Calculated properties

- orthorhombic zinc germanium nitride (Pmc2_1): DFT-r2SCAN energy of formation -0.3 eV/atom